DFT results

crystal	space group	case	functional	remark	top zone-centre optical mode [cm⁻¹]
ordered Ga0.4Al0.6P	R3m	at p = 4 GPa	r²SCAN	without LO-TO splitting	493
Ba2Hg	I4/mmm	-	GGA-PBEsol	without LO-TO splitting	86
K2PtO2	Cmc21	-	r²SCAN	without LO-TO splitting	546
LiC2O2	C2/m	+2% biaxial strain in the (010) plane	GGA-PBEsol	without LO-TO splitting	1819